Q: What does DFT (r2SCAN) give for La2Pt3AgSn4 (P-4m2)?
A: The spectral position of the reflectivity minimum is 430 nm and the R at the reflectance dip is 38 %.

Task: estimate the r2SCAN+rVV10 result for Tl4SeS2 (Cmcm).
Answer: spectral position of the reflectivity minimum 500 nm and R at the reflectance dip 30 %

Q: What does DFT (r2SCAN) give for monoclinic intermetallic Ba5Pt5Zn2 (C2/m)?
A: The spectral position of the reflectivity minimum is 480 nm and the R at the reflectance dip is 41 %.

Task: estimate the r2SCAN+rVV10 result for 3R-NbSe2 (R3m).
Answer: spectral position of the reflectivity minimum 600 nm and R at the reflectance dip 32 %

Q: What does DFT (r2SCAN) give for tetragonal intermetallic V5Mo3 (P4/mmm)?
A: The spectral position of the reflectivity minimum is 420 nm and the R at the reflectance dip is 53 %.

Task: estimate the DFT (r2SCAN) result for Ba2TiIrO6 (Fm-3m).
Answer: spectral position of the reflectivity minimum 490 nm and R at the reflectance dip 26 %

Task: estimate the r2SCAN+rVV10 result for orthorhombic SnZrSe3S (Pmn2_1).
Answer: spectral position of the reflectivity minimum 480 nm and R at the reflectance dip 26 %

Q: What does DFT (r2SCAN) give for Y8As3NSe4 (R-3m)?
A: The spectral position of the reflectivity minimum is 630 nm and the R at the reflectance dip is 12 %.

Task: estimate the r2SCAN+rVV10 result for orthorhombic silver tin selenide Ag2SnSe3 (Imm2).
Answer: spectral position of the reflectivity minimum 480 nm and R at the reflectance dip 23 %

Q: What does DFT (r2SCAN) give for rhombohedral intermetallic MgTi3Ir4 (R-3m)?
A: The spectral position of the reflectivity minimum is 580 nm and the R at the reflectance dip is 48 %.

Q: What does DFT (r2SCAN) give for Ti2CrNi (Fm-3m)?
A: The spectral position of the reflectivity minimum is 580 nm and the R at the reflectance dip is 53 %.

Q: What does DFT (r2SCAN) give for orthorhombic intermetallic La6In5Al (Immm)?
A: The spectral position of the reflectivity minimum is 630 nm and the R at the reflectance dip is 56 %.

Q: What does r2SCAN+rVV10 give for orthorhombic intermetallic Ba3Pd4Bi4 (Immm)?
A: The spectral position of the reflectivity minimum is 500 nm and the R at the reflectance dip is 33 %.

Q: What does DFT (r2SCAN) give for orthorhombic magnesium scandium hafnium nitride MgScHf2N4 (Imma)?
A: The spectral position of the reflectivity minimum is 600 nm and the R at the reflectance dip is 2 %.

Task: estimate the DFT (r2SCAN) result for hexagonal titanium tin phosphide Ti6Sn2P (P-62m).
Answer: spectral position of the reflectivity minimum 570 nm and R at the reflectance dip 45 %

Q: What does DFT (r2SCAN) give for hexagonal scandium rhodium zinc germanide Sc3RhZn3Ge2 (P-62m)?
A: The spectral position of the reflectivity minimum is 550 nm and the R at the reflectance dip is 41 %.

Q: What does DFT (r2SCAN) give for cubic copper selenide CuSe2 (Pa-3)?
A: The spectral position of the reflectivity minimum is 700 nm and the R at the reflectance dip is 16 %.

Q: What does DFT (r2SCAN) give for hexagonal strontium manganese germanide SrMn3Ge2 (P6_3/mmc)?
A: The spectral position of the reflectivity minimum is 410 nm and the R at the reflectance dip is 34 %.

Task: estimate the r2SCAN+rVV10 result for CoVSe4 (Cm).
Answer: spectral position of the reflectivity minimum 450 nm and R at the reflectance dip 40 %

Q: What does DFT (r2SCAN) give for YPd4In2Ga (R-3m)?
A: The spectral position of the reflectivity minimum is 400 nm and the R at the reflectance dip is 40 %.

Q: What does DFT (r2SCAN) give for orthorhombic yttrium sulfide Y3S4 (Cmmm)?
A: The spectral position of the reflectivity minimum is 700 nm and the R at the reflectance dip is 4 %.

Q: What does r2SCAN+rVV10 give for rhombohedral graphite (C) (R-3m)?
A: The spectral position of the reflectivity minimum is 460 nm and the R at the reflectance dip is 23 %.

Task: estimate the r2SCAN+rVV10 result for tetragonal hafnium niobium telluride HfNb2Te2 (I4/mmm).
Answer: spectral position of the reflectivity minimum 720 nm and R at the reflectance dip 37 %

Q: What does DFT (r2SCAN) give for ScHf2AgN (P4/mmm)?
A: The spectral position of the reflectivity minimum is 550 nm and the R at the reflectance dip is 46 %.

Task: estimate the DFT (r2SCAN) result for cubic intermetallic CoIn4 (Im-3m).
Answer: spectral position of the reflectivity minimum 630 nm and R at the reflectance dip 52 %

Q: What does DFT (r2SCAN) give for V2FeNi (P4/mmm)?
A: The spectral position of the reflectivity minimum is 580 nm and the R at the reflectance dip is 51 %.

Task: estimate the DFT (r2SCAN) result for orthorhombic yttrium rhodium germanide YRhGe (Pnma).
Answer: spectral position of the reflectivity minimum 660 nm and R at the reflectance dip 42 %

Q: What does DFT (r2SCAN) give for rhombohedral intermetallic Pd2GaAl4 (R-3m)?
A: The spectral position of the reflectivity minimum is 490 nm and the R at the reflectance dip is 51 %.

Task: estimate the DFT (r2SCAN) result for orthorhombic intermetallic Pd5PtAl6 (Immm).
Answer: spectral position of the reflectivity minimum 510 nm and R at the reflectance dip 24 %

Task: estimate the DFT (r2SCAN) result for TiRuPtZn (F-43m).
Answer: spectral position of the reflectivity minimum 540 nm and R at the reflectance dip 47 %

Task: estimate the r2SCAN+rVV10 result for monoclinic intermetallic Ba6RhAu (C2/m).
Answer: spectral position of the reflectivity minimum 470 nm and R at the reflectance dip 45 %

Task: estimate the DFT (r2SCAN) result for orthorhombic intermetallic Ca2LaIr2 (Immm).
Answer: spectral position of the reflectivity minimum 670 nm and R at the reflectance dip 48 %